First-principles data

1. SiO2 with the CAN topology at 360 K and 8 bar, N2 containing 5% Cl2, depressurized to 0.02 bar: PBE-D4 cyclic working capacity 0.252 mmol/g